crystal & space group & theory & remark & net spin moment [μB per atom] \\
\hline
PdNb2S4 & Pbam & r2SCAN+rVV10 & - & 0.00 \\
KNi2P2 & I4/mmm & r²SCAN & - & 0.00 \\
Sc3Ni4Si2B2 & Immm & GGA-PBE & - & 0.00 \\
KMn2HS2 & P4/mmm & r²SCAN & - & 0.00 \\
Rb2ZrI6 & Fm-3m & GGA-PBE & - & 0.00 \\
RbPO3 & P2_1/c & GGA-PBE & - & 0.00 \\
ZrMnGe & Pnma & GGA-PBE & - & 0.00 \\
CsInBiSb & Pc & r2SCAN+rVV10 & - & 0.00 \\
BaPd2P4 & I4/mmm & r²SCAN & - & 0.00 \\
Rh2BiSb & P21/m & r²SCAN & - & 0.00 \\
MgNiZnSn & F-43m & r²SCAN & - & 0.00 \\
GdCl2 & R3m & r2SCAN+rVV10 & the magnetic order is undecided & 2.67 \\
FeCoP3S & P2_1 & r²SCAN & - & 0.00 \\
O3-Na3Ni2SbO6 & - & r2SCAN+U & - & 0.00 \\
ZrS3 & P2_1/m & HSEsol & - & 0.00 \\
Pd3Se2S4 & P-1 & r²SCAN & - & 0.00 \\